DFT results

Formula & Case & Theory & Remark & Ta 4f BE shift due to initial-state effects, relative to the Ta_i defect at q = -1 [eV] \\
\hline
silicon & Ta at a substitutional site, charge +1, atom: Ta with 7 Si at 2.46 to 3.17 Å, part of the defect & r2SCAN ΔSCF & such values missed their lab check, which had only other elements; one k-point can split like atoms by about 0.3 eV; the frozen core may make Ta's shifts 10 to 20% too large & 2.00 \\